We ran r2SCAN on the OsY3(010) surface (Pnma, No. 62) and found that its surface energy is 1.05 J/m². We ran r2SCAN on the B2CRe2Sc2(20-1) surface (C2/m, No. 12) and found that its surface energy is 2.21 J/m².